Within r²SCAN+rVV10 with HSE06 band edges, NaBiO3(0001)/CaMg2As2(0001) is found to have a valence offset (film less substrate) of -2.77 eV and a conduction offset (film less substrate) of -1.98 eV.
P-3m1 SrMg2As2(0001) on C2/m MnPS3(001) was studied in r²SCAN+rVV10 with HSE06 band edges, where its valence offset (film less substrate) equals 2.22 eV and its conduction offset (film less substrate) equals 1.09 eV.
Within r²SCAN+rVV10 with HSE06 band edges, Pca21 HfO2(100) on I4/mmm Ca2ZnN2(001) is found to have a valence offset (film less substrate) of -3.31 eV and a conduction offset (film less substrate) of 1.13 eV.
Within r²SCAN+rVV10 with HSE06 band edges, Pmn21 Cu2ZnSiS4(010) on I4/mcm BaTe2(100) is found to have a valence offset (film less substrate) of -1.35 eV and a conduction offset (film less substrate) of 0.274 eV.
BeO(11-20)/RbHoSe2(10-14) was studied in r²SCAN+rVV10 with HSE06 band edges (remark: 4f levels left out), where its valence offset (film less substrate) equals -3.28 eV and its conduction offset (film less substrate) equals 3.75 eV.
R-3m NaHoS2(10-14) on P63/mmc MoSe2(0001) was studied in r²SCAN+rVV10 with HSE06 band edges (remark: 4f levels left out), where its valence offset (film less substrate) equals -0.406 eV and its conduction offset (film less substrate) equals 1.30 eV.
Ge3N4(10-10)/InGaP2(100) [zincblende (110)] was studied in r²SCAN+rVV10 with HSE06 band edges, where its valence offset (film less substrate) equals -1.34 eV and its conduction offset (film less substrate) equals 0.706 eV.
LaN(100)/AlP(100), coincidence cell 2 was studied in r²SCAN+rVV10 with HSE06 band edges, where its valence offset (film less substrate) equals -0.0506 eV and its conduction offset (film less substrate) equals -1.67 eV.
Within r²SCAN+rVV10 with HSE06 band edges, RbCl(100)/MoSe2(0001) is found to have a valence offset (film less substrate) of -1.93 eV and a conduction offset (film less substrate) of 2.96 eV.
Within r²SCAN+rVV10 with HSE06 band edges, SrS2(112)/hexagonal MoS2(0001) is found to have a valence offset (film less substrate) of 0.856 eV and a conduction offset (film less substrate) of 1.79 eV.
TeO2(101)/PdS(001) was studied in r²SCAN+rVV10 with HSE06 band edges, where its valence offset (film less substrate) equals -1.83 eV and its conduction offset (film less substrate) equals 1.41 eV.
Within r²SCAN+rVV10 with HSE06 band edges, Cu3TaSe4(110)/CsAgO(110) is found to have a valence offset (film less substrate) of 0.557 eV and a conduction offset (film less substrate) of 0.218 eV.
Within r²SCAN+rVV10 with HSE06 band edges, Fm-3m BaTe(100) on Fm-3m Mg2Ge(110) is found to have a valence offset (film less substrate) of -1.60 eV and a conduction offset (film less substrate) of 0.0233 eV.
Within r²SCAN+rVV10 with HSE06 band edges, MnSe(100)/ZnO(11-20) is found to have a valence offset (film less substrate) of 2.17 eV and a conduction offset (film less substrate) of 1.84 eV.
Within r²SCAN+rVV10 with HSE06 band edges, F-43m ZnSe(110) on P63/mmc BN(0001) is found to have a valence offset (film less substrate) of 0.629 eV and a conduction offset (film less substrate) of -2.55 eV.
MgSiN2(010)/Li2CN2(101) was studied in r²SCAN+rVV10 with HSE06 band edges, where its valence offset (film less substrate) equals -0.0462 eV and its conduction offset (film less substrate) equals 0.624 eV.
RbErS2(10-14)/Ba3As2O8(01-12) was studied in r²SCAN+rVV10 with HSE06 band edges (remark: 4f levels left out), where its valence offset (film less substrate) equals 2.41 eV and its conduction offset (film less substrate) equals -0.696 eV.
Within r²SCAN+rVV10 with HSE06 band edges, SnSe(100) (Pnma)/KPrS2(10-14), coincidence cell 2 (remark: 4f levels left out) is found to have a valence offset (film less substrate) of 1.22 eV and a conduction offset (film less substrate) of -0.874 eV.
Within r²SCAN+rVV10 with HSE06 band edges, K3As(10-10)/Tl2PtCl6(111) is found to have a valence offset (film less substrate) of 1.73 eV and a conduction offset (film less substrate) of -0.0981 eV.
Within r²SCAN+rVV10 with HSE06 band edges, Cs2PtC2(10-10)/B4C(010) is found to have a valence offset (film less substrate) of 1.55 eV and a conduction offset (film less substrate) of -0.717 eV.
F-43m GaP(110) on I-42d AgGaS2(110) was studied in r²SCAN+rVV10 with HSE06 band edges, where its valence offset (film less substrate) equals 0.610 eV and its conduction offset (film less substrate) equals 0.552 eV.
Within r²SCAN+rVV10 with HSE06 band edges, SrHBr(001)/Gd2O3(110) (remark: 4f levels left out) is found to have a valence offset (film less substrate) of -0.348 eV and a conduction offset (film less substrate) of -0.963 eV.
LiCoO2(0001)/hexagonal BN(0001) was studied in r²SCAN+rVV10 with HSE06 band edges, where its valence offset (film less substrate) equals 2.21 eV and its conduction offset (film less substrate) equals 0.941 eV.
Cu2HgSiS4(010)/cubic GeTe(111) was studied in r²SCAN+rVV10 with HSE06 band edges, where its valence offset (film less substrate) equals -1.29 eV and its conduction offset (film less substrate) equals 0.0697 eV.